Simulation summary

- vacuum-separated ZrO2 (111) slab containing 5 cation planes and constructed from the non-centrosymmetric orthorhombic structure (space group Pca2_1), polar axis along c, 2 H2O adsorbed on each surface and 1 H⁺ transferred from the positive to the negative surface per 46 Å² cell: one-shot HSE06 on r²SCAN+rVV10 orbitals and geometries (remark: this method missed its lab check; sensitive to the arrangement of H; the k-mesh can miss a band edge) IP (bulk VBM, P⁺ surface) 6.85 eV, ionisation energy I from bulk E_v at the surface with negative bound charge 7.32 eV
- unsupported 5-cation-layer Hf0.5Zr0.5O2 (210) slab cleaved from the antipolar Pbca phase, indices defined for lattice constants 10.0, 5.2, 5.1 Å, hafnium and zirconium occupying alternate planes, nothing adsorbed: one-shot HSE06 on r²SCAN+rVV10 orbitals and geometries (remark: this method missed its lab check; the k-mesh can miss a band edge) ionisation potential from the bulk valence band maximum at the higher-vacuum-level face 7.24 eV, ionisation energy I from bulk E_v at the face with lower E_vac 7.05 eV
- vacuum-separated HfO2 (101) slab containing 5 cation planes and constructed from the tetragonal structure (space group P42/nmc), indexed to lattice parameters 3.6, 3.6 and 5.2 Å, peroxo groups on both faces, from 1 added O per 45 Å² cell on each: one-shot HSE06 on r²SCAN+rVV10 orbitals and geometries (remark: not checked against measurements; the k-mesh can miss a band edge) ionisation energy (mean of both faces) 7.77 eV, EA (average of both surfaces) 2.67 eV, computed band gap E_g (counting any surface states) 5.10 eV